We ran PBE+D3(BJ) on jadeite (NaAlSi2O6) (C2/c) and found that its electron band mass is 0.44 mₑ.